Computed values

Task: estimate the GGA-PBEsol result for the band of the wag of CH2 bonded to C and O (the higher in wavenumber of 2 such; one mode per cell) at the reacting site after the step O-HfCl3* + glycol → O-HfCl2(OCH2CH2OH)* + HCl (earlier: HfCl4 binds at O-H and loses Cl as HCl) on hydroxylated α-cristobalite SiO2(101) (single silanols, 4.9 OH/nm²) (cell covering 1.6 square nanometres) (remark: such values missed their lab check in r2SCAN+rVV10; another conformer than in r2SCAN+rVV10; the product may have lower forms).
Answer: harmonic wavenumber 1365 cm-1